First-principles data

Task: estimate the HSE06 with spin–orbit coupling result for wide sample 3 of the contact of amorphous Ti0.50(Si,Ge)0.50 on Si0.5Ge0.5 with Ge replaced by S at plane 5, site 8 (1 Ge and 3 Si neighbours).
Answer: segregation energy E_seg from the bulk -0.702 eV and ΦBn shift -0.655 eV

Task: estimate the HSE06 with spin–orbit coupling result for the antimony dopant replacing silicon at site 4 of atomic plane 5 (coordinated by 4 Si) at the interface between silicon and amorphous Ti0.50Si0.50, sample 14.
Answer: segregation energy E_seg from the bulk -0.486 eV and ΦBn shift -0.788 eV

Q: What does PET-MAD (a learned potential, unrelaxed) give for the antimony impurity occupying germanium site 3 in plane 5, surrounded by 2 Ge and 2 Si, at an amorphous Ti0.50(Si,Ge)0.50 contact on Si0.5Ge0.5 (sample 2)?
A: The segregation energy E_seg from the bulk is 0.083 eV.

Q: What does r2SCAN (our DFT code, on VASP's structure) give for the boron dopant replacing silicon at site 1 of atomic plane 5 (coordinated by 4 Si) at the interface between silicon and amorphous Ti0.50Si0.50, sample 1?
A: The segregation energy E_seg from the bulk is -0.552 eV and the ΦBn shift is 0.840 eV.